Computed values

We ran PBEsol on Sn11C (No. 156) and found that its Debye temperature derived from elastic moduli is 193.1 K.
When Ni5PtRh2 (No. 139) is calculated with MACE-MPA-0 (machine-learned potential), the Debye temperature derived from elastic moduli is 415.3 K.
We ran EAM (force field) on Co2FeCu7 (No. 6) and found that its Debye temperature derived from elastic moduli is 350.3 K.
We ran MACE-MPA-0 (machine-learned potential) on Sc2Pt2Ni2ZnIn (No. 115) and found that its Debye temperature derived from elastic moduli is 223.7 K.
When ordered Mg0.5Cd0.5O (No. 59) is calculated with PET-MAD-S 1.6 (machine-learned potential), the Debye temperature derived from elastic moduli is 517.3 K.
When Cr2MoRu (No. 166) is calculated with PBEsol, the Debye temperature derived from elastic moduli is 476.6 K.
We ran PBEsol on Hf4Nb4AlIn (Cmmm) and found that its Debye temperature derived from elastic moduli is 268.8 K.
When NbAuAl2 (No. 123) is calculated with PBEsol, the Debye temperature derived from elastic moduli is 373.1 K.
When Ca5SeS3Te (No. 8) is calculated with PBEsol, the Debye temperature derived from elastic moduli is 366.8 K and the harmonic average of the effective mass of holes over crystal directions is 0.465 m_e.
When MnCo7 (No. 123) is calculated with MACE-MPA-0 (machine-learned potential), the Debye temperature derived from elastic moduli is 476.9 K.
When BaGeF4 (No. 38) is calculated with PBEsol, the Debye temperature derived from elastic moduli is 225.9 K.
We ran HSE06 on ordered Hg0.2Mg0.8S (No. 119) and found that its Debye temperature derived from elastic moduli is 291.2 K.
We ran SevenNet-l3i5 (machine-learned potential) on InSbO3 (No. 33) and found that its Debye temperature derived from elastic moduli is 237.7 K.
We ran PET-MAD-S 1.6 (machine-learned potential) on In3Ga2AsSb4 (No. 44) and found that its Debye temperature derived from elastic moduli is 220.7 K.
When CsCd2BO3BrCl (No. 146) is calculated with PBEsol, the Debye temperature derived from elastic moduli is 164.0 K.
We ran PBEsol on YTlSe2 (P63/mmc) and found that its Debye temperature derived from elastic moduli is 207.4 K.
We ran PET-OMat-S (machine-learned potential) on Sc4CuRuAg4 (Cmmm) and found that its Debye temperature derived from elastic moduli is 278.2 K.
When Sc2BiSe (No. 166) is calculated with HSE06, the Debye temperature derived from elastic moduli is 300.8 K.
When Sc4AsSb2Bi (P2/m) is calculated with HSE06, the Debye temperature derived from elastic moduli is 306.4 K.
We ran PET-MAD-S 1.6 (machine-learned potential) on calcium selenogallate (No. 66) and found that its Debye temperature derived from elastic moduli is 236.6 K.
When BeAg2SnSe4 (No. 82) is calculated with PBEsol, the Debye temperature derived from elastic moduli is 210.1 K.
When Rh2CdHg3 (Cmmm) is calculated with HSE06, the Debye temperature derived from elastic moduli is 216.8 K.
When RbCsZn2As2 (No. 164) is calculated with LDA, the Debye temperature derived from elastic moduli is 245.8 K.
We ran PBEsol on CsIrSe2 (R3m) and found that its Debye temperature derived from elastic moduli is 233.3 K.
We ran PBEsol on TaNbWSi6 (Fmm2) and found that its Debye temperature derived from elastic moduli is 608.4 K.
We ran PBEsol on HfW2C2 (No. 71) and found that its Debye temperature derived from elastic moduli is 417.0 K.
When Ta4CuNiAl4 (No. 38) is calculated with PBEsol, the Debye temperature derived from elastic moduli is 365.1 K.
When CdHgZn2Te4 (No. 82) is calculated with PBEsol, the Debye temperature derived from elastic moduli is 180.9 K.
We ran HSE06 on KSeO2Cl (P21/m) and found that its Debye temperature derived from elastic moduli is 132.1 K.
When TiNbRu3Ag (No. 38) is calculated with PBEsol, the Debye temperature derived from elastic moduli is 376.6 K.
We ran HSE06 on Ta2Ru2NiCo3 (No. 12) and found that its Debye temperature derived from elastic moduli is 478.0 K.
When Y2Cu2Sn2Se5S (No. 1) is calculated with r2SCAN, the Debye temperature derived from elastic moduli is 215.2 K.